First-principles data

Al6GaIn3As6Sb4 (C2)
functional: r2SCAN
hole mass (harmonic mean over directions): 0.174 m_e

SrCaAs4O8 (Cm)
functional: rev-vdW-DF2
hole mass (harmonic mean over directions): 1.088 m_e
median energy of the optical transitions: 7.152 eV

MgGa2Se2S2 (C2), on the lattice of MgAl2Se2S2
functional: LDA
remark: doubtful
hole mass (harmonic mean over directions): 0.437 m_e

lanthanum zirconium oxide La2Zr2O7 (Fd-3m), -1.2% biaxial strain in the (111) plane
functional: r2SCAN+SOC
remark: doubtful
hole mass (harmonic mean over directions): 0.840 m_e